Calculated properties

Ge dangling bond with three Ge back-bonds in the near-interface region of Ge(001) covered by GeO2, 1.5 Å into the Ge from interface 2, total charge -1, reaction: Ge-H → H in one of that atom's back bonds by HSE06 (remark: one path at one site in one model; not checked against measurements) → back-reaction barrier, E_b,rev 0.34 eV